First-principles data

AgTaF6 [R-3], holes / HSE06 + spin-orbit coupling (remark: The holes are so heavy that they may hop rather than move in bands, which the calculation assumes) / thermopower at 300 K for a doping level of 1e+18 cm⁻³: 844 μV/K / thermopower at 300 K for a doping level of 1e+19 cm⁻³: 646 μV/K / thermopower at 300 K for a doping level of 1e+20 cm⁻³: 448 μV/K / thermopower at 300 K for a doping level of 1e+21 cm⁻³: 249 μV/K
α-TeO2 [P41212], at 300 K / r2SCAN meta-GGA / lattice thermal conductivity: 3.2 W/(m K) / isotopically pure lattice thermal conductivity: 3.2 W/(m K) / κph with boundary scattering for 100 nm grains: 2.6 W/(m K) / phononic thermal diffusivity: 1.5 mm²/s / volumetric heat capacity at constant volume: 2.19 MJ/(m³ K) / heat-capacity-weighted phonon–phonon linewidth in per cent of frequency: 3.2 [observed: thermal conductivity 3 W/(m K) (paratellurite, single crystal)]